Computed values

When Sb2Te2Se (Immm) is calculated with mBJ, the reflectance at 589 nm is 62.52 %, the extinction coefficient at 589 nm is 4.213, the refractive index at 193 nm is 1.293 and the extinction coefficient at 193 nm is 1.141.